Computed values

ordered Mg₂Sn₀.₅Si₀.₅O₄ (F-43m, cubic) by r2SCAN (remark: doubtful: it includes the strain energy of another functional's geometry) -> energy of mixing from Mg2SiO4 and Mg2SnO4 in the Fd-3m structure 32.55 meV/atom